{"formula": "Hg substituting for Al at the Σ7 (321)[-111] symmetric tilt grain boundary in fcc Al", "case": "GB coverage of one Hg atom per 0.30 nm², uniaxial strain along the GB normal at 0 K with no lateral strain, 52-site bicrystal supercell, shortest dimension 4.9 Å, 14 Å between GBs, zero strain at the solute-free bicrystal length, positive in tension", "xc": "DFT-PBEsol", "remark": "not fully relaxed", "normal stress (at 21% strain) [GPa]": 5.6}
{"formula": "Pb replacing Cu at the Σ5 [001](310) symmetrical tilt boundary of fcc Cu", "case": "GB coverage of one Pb atom per 0.20 nm², uniaxial strain along the GB normal at 0 K with no lateral strain, 40-site bicrystal supercell, shortest dimension 3.6 Å, 12 Å between GBs, zero strain at the solute-free bicrystal length, positive in tension", "xc": "RPBE", "normal stress (at 18% strain) [GPa]": 8.8, "normal stress (at 19.5% strain) [GPa]": 9.0, "normal stress (at 20.25% strain) [GPa]": 8.9, "normal stress (at 21% strain) [GPa]": 6.6}
{"formula": "interstitial P at the Σ7 (321)[-111] symmetric tilt grain boundary in bcc W", "case": "GB coverage of one P atom per 0.38 nm², uniaxial strain along the GB normal at 0 K with no lateral strain, 60-site bicrystal supercell, shortest dimension 5.5 Å, 13 Å between GBs, zero strain at the solute-free bicrystal length, positive in tension", "xc": "DFT-r2SCAN", "remark": "not fully relaxed", "normal stress (at 15% strain) [GPa]": 20.1}
{"formula": "Σ7 (321)[-111] symmetric tilt grain boundary in bcc Mo", "case": "tension along z (GB normal) at 0 K, εxx = εyy = 0, 30-site bicrystal, min. width 2.7 Å, inter-GB distance 13 Å, ENCUT = 450 eV, εzz referred to the pure bicrystal length, σzz > 0 for tension", "xc": "DFT-PBEsol", "remark": "not fully relaxed", "normal stress (at 15% strain) [GPa]": 15.9}
{"formula": "Σ3 (111)[1-10] symmetric tilt grain boundary in fcc Rh", "case": "tension along z (GB normal) at 0 K, εxx = εyy = 0, 12-site bicrystal, min. width 2.7 Å, inter-GB distance 13 Å, ENCUT = 450 eV, εzz referred to the pure bicrystal length, σzz > 0 for tension", "xc": "DFT-r2SCAN", "normal stress (at 14.25% strain) [GPa]": 38.5}